Computed values

formula  space group  system  functional  remark  result
orthorhombic ordered GeS₀.₂₅Se₀.₇₅  No. 36  two-dimensional structure, 1-layer-thick film  r2SCAN+rVV10  doubtful: it relaxed to a cell whose proportions differ from the given one's by over 8%  mh* (harmonic average over directions) 0.292 m_e
Al2S3  Cmc21  -  rVV10  -  mh* (harmonic average over directions) 0.838 m_e; arithmetic mean of the Voigt and Reuss shear moduli 23.37 GPa; E_VRH 59.72 GPa; VRH Poisson's ratio 0.278
rhombohedral TlLaSeTe  No. 160  -  LDA  -  mh* (harmonic average over directions) 0.320 m_e
tetragonal Li₂RbF₃  No. 139  -  WC  -  mh* (harmonic average over directions) 2.241 m_e; elastic tensor component C11 62.01 GPa; elastic tensor component C12 79.32 GPa; elastic tensor component C13 9.84 GPa; elastic tensor component C33 78.76 GPa